r2SCAN predicts that Ir2NiSi [I4/mcm] has a B0 of 276 GPa.

r2SCAN gives Lu5Y3O12 [I212121] a B0 of 158 GPa.

r2SCAN predicts that Y3Mg2Pd3 [P63/mcm, no. 193] has a B0 of 65 GPa.

r2SCAN predicts that Hf6CoSb2 [P-62m] has a B0 of 134 GPa.

r²SCAN+U predicts that CuCo3(PO4)4 [Pm] has a B0 of 47 GPa.

r²SCAN+rVV10 predicts that Ba2GeP2 [P21/c, no. 14] has a B0 of 42 GPa.

r2SCAN predicts that La2Ni16Cu [R3m] has a B0 of 155 GPa.

r2SCAN gives BaCaRhIn2 [P4/mmm, no. 123] a B0 of 51 GPa.

r2SCAN predicts that NbPt7 [C2/m] has a B0 of 269 GPa.

r2SCAN gives SrAl2P2 [P63/mmc, no. 194] a B0 of 69 GPa.

r2SCAN predicts that Y2Pd3 [Immm, no. 71] has a B0 of 105 GPa.

r²SCAN+U predicts that ZnFeRhO4 [Imma, no. 74] has a B0 of 193 GPa.

r2SCAN gives Ca3Fe4P4 [I-43m] a B0 of 73 GPa.

r2SCAN predicts that MgRuIn4 [I4/mcm, no. 140] has a B0 of 72 GPa.

r2SCAN predicts that Zr5Ti [P-62m, no. 189] has a B0 of 97 GPa.

r2SCAN gives CaSi2O5 [P-1, no. 2] a B0 of 136 GPa. In experiments on CaSi2O5 (titanite structure, A2/a, C2/c), the bulk modulus is 178.2 GPa (isothermal, high-pressure phase, K' fixed at 4, high-pressure X-ray diffraction).